1. gaseous BH(NMe2)⁻, singlet, anion of: (dimethylamido)hydridoboron: ωB97X-D3(BJ) (remark: the ion is at best metastable) B Hirshfeld charge -0.51 e, charge from Hirshfeld population analysis on the lone H bound to the central B -0.15 e, Hirshfeld charge of the dimethylamido group -0.34 e
2. gaseous BH(OEt), name: ethoxohydridoboron: ωB97X-D3(BJ) B Hirshfeld charge 0.10 e, charge from Hirshfeld population analysis on the lone H bound to the central B -0.05 e, stockholder (Hirshfeld) charge on the EtO ligand -0.05 e, integrated spin density on the B atom (Hirshfeld partitioning) 0.77, Hirshfeld spin population ρ<sub>spin</sub> of the single-atom H substituent on the central B 0.09, integrated Hirshfeld spin density on the ethoxo ligand 0.14